First-principles data

monoclinic HfO2 (space group P21/c), La_Hf–Ta_Hf center, charge -1, spin 1/2, about C1 symmetry, nucleus: Hf with 7 O at 2.04 to 2.24 Å, 3.5 Å from the atom with the most spin by PBEsol on HSE06 geometries (remark: hardly checked against measurements for such a metal; the isotropic part lacks core polarization) => isotropic ¹⁷⁷Hf hyperfine coupling a 4.38 MHz, axial ¹⁷⁷Hf hyperfine coupling b (A∥ = a + 2b) -0.22 MHz